{"formula": "Pnma CaZrO3(100) on Fm-3m Ir(100)", "xc": "r2SCAN+rVV10", "remark": "this method missed its lab check", "electronic permittivity of the film along the normal": 4.32}
{"formula": "SrHfO₃(010) [Pnma] grown on VN(100) [Fm-3m]", "xc": "r2SCAN+rVV10", "remark": "this method missed its lab check", "electronic permittivity of the film along the normal": 4.09}
{"formula": "HfO₂(210) [Pca2₁] grown on Ti(0001) [P6₃/mmc]", "xc": "r2SCAN+rVV10", "remark": "this method missed its lab check", "electronic permittivity of the film along the normal": 4.69}
{"formula": "I-42d SiO2(001), distorted by relaxation, on Fm-3m HfN(100)", "xc": "r2SCAN+rVV10", "remark": "this method missed its lab check", "electronic permittivity of the film along the normal": 2.25}
{"formula": "Pnma LaYO3(100) on Fm-3m VN(100)", "xc": "r2SCAN+rVV10", "remark": "this method missed its lab check", "electronic permittivity of the film along the normal": 4.32}
{"formula": "ZrO₂(110) [P2₁/c] grown on Ti(10-10) [P6₃/mmc], which rearranged", "xc": "r2SCAN+rVV10", "remark": "this method missed its lab check", "electronic permittivity of the film along the normal": 5.01}
{"formula": "YOF(01-12) [R-3m] grown on W(111) [Im-3m]", "xc": "r2SCAN+rVV10", "remark": "this method missed its lab check", "electronic permittivity of the film along the normal": 3.31}
{"formula": "C2/m Al2O3(100) on Fm-3m Al(100)", "xc": "r2SCAN+rVV10", "remark": "this method missed its lab check", "electronic permittivity of the film along the normal": 3.02}
{"formula": "C2/m Al2O3(100) on P63/mmc Ru(10-10)", "xc": "r2SCAN+rVV10", "remark": "this method missed its lab check", "electronic permittivity of the film along the normal": 3.02}
{"formula": "Ga₂O₃(01-12) [R-3c] grown on NiSi(001) [Pnma]", "xc": "r2SCAN+rVV10", "remark": "this method missed its lab check", "electronic permittivity of the film along the normal": 4.03}